Calculated properties

formula, case, functional, remark, mixing enthalpy ΔH_mix with respect to Hf₃Se₅Te and Hf₃Se₅S in the same 2D structure [meV atom⁻¹]
Hf₆Se₁₀TeS, 2D form, GGA-PBEsol, doubtful: it includes the strain energy of another functional's geometry, -0.295